Simulation summary

Compound; Space group; Functional; Remark; Elongation of the equilibrium shape; Flatness of the equilibrium shape; Share of the equilibrium shape on its main form of face [%]; Mean surface energy of the equilibrium shape [J/m²]; Formation energy of a 5 nm particle [eV per atom]; Sphericity of the equilibrium shape
antiperovskite Ca3SnO; Pm-3m; r2SCAN+rVV10; with most of the surface rearranged; 1; 1; 52; 1.11; -1.657; 0.966